First-principles data

Task: estimate the RPBE on r2SCAN geometries result for tin substituting for titanium in titanium monosilicide (TiSi) (Pnma) (remark: not checked against measurements).
Answer: solution energy of Sn relative to bulk Sn and bulk Ti 4.54 eV